Simulation summary

- hexagonal Sc3As2Te in P63/mmc: PBEsol with spin–orbit coupling plasma energy (a) 3.6 eV, plasma energy (c) 0.59 eV
- trigonal Pt2Al3 in P-3m1: PBEsol with spin–orbit coupling plasma energy 5.2 eV, root mean square Fermi speed 0.96 ×10⁶ m/s, states of both spins at Fermi level 0.18 per eV per atom, electron phonon coupling lambda 0.17, transport electron phonon coupling 0.17, phonon energy below which half of the transport coupling lies 17 meV
- WRu7 in P-6m2: DFT (r2SCAN) plasma energy (a) 5.7 eV, plasma energy (c) 6.5 eV
- orthorhombic Sc3As2 in Pnma: DFT (r2SCAN) plasma energy (a) 1.1 eV, plasma energy (b) 2.6 eV, plasma energy (c) 1.4 eV